DFT results

| Crystal | System | Theory | Remark | Result |
|---|---|---|---|---|
| bare Mo(110) | reaction [C5H7O2]* + Mo(NMe2)4 → NMe2* + [C5H7O2]Mo(NMe2)3* (Mo(NMe2)4 = tetrakis(dimethylamido)molybdenum) at a full inhibitor layer of acetylacetone (enol) (bound by Hacac → C5H7O2* + ½ H2; 3.3 per nm²), less one molecule per cell,, 1.54 nm² cell | rev-vdW-DF2//r2SCAN+rVV10 | not checked against measurements; the reference layer relaxed to a lower form | ΔE, separated reactants → adsorbed products 2.12 eV |
| the reaction HCl* + O* → OH* + Cl* on Ru(0001) | - | rev-vdW-DF2 | not checked against measurements | ΔE of reaction with adsorbates at infinite separation -1.27 eV |